Calculations on interstitial K (K<sub>i</sub>) diffusion in 3C-carborundum (path: the lowest for long-range travel, charge +1) with DFT-PBEsol (remark: a change of spin could lower the barrier; not checked against measurements) yield a lowest principal value of the saddle's elastic dipole less the ground state's orientation average (positive if it expands the crystal) of -4.7 eV, a middle principal value of the saddle's elastic dipole less the ground state's orientation average (positive if it expands the crystal) of 2.0 eV and a highest principal value of the saddle's elastic dipole less the ground state's orientation average (positive if it expands the crystal) of 15.7 eV. With r2SCAN molecular dynamics, we obtain for the recoil ejection of O from the surface of hydroxylated anatase TiO2(001), with 4.7 terminal OH per nm² (one trajectory with 10.4 eV imparted along the outward normal to O lying 1.62 Å below the uppermost atom and held to the surface by 2 O-Ti bonds, 1.28 nm² surface cell at 0 K) a kinetic energy of the O along the normal (at 4.92 fs) of 8.93 eV, a kinetic energy of the O along the normal (at 10.56 fs) of 5.79 eV, a kinetic energy of the O along the normal (at 16.55 fs) of 3.39 eV, a kinetic energy of the O along the normal (at 25.43 fs) of 2.01 eV, a kinetic energy of the O along the normal (at 37.43 fs) of 1.13 eV and a kinetic energy of the O along the normal (at 52.43 fs) of 0.73 eV.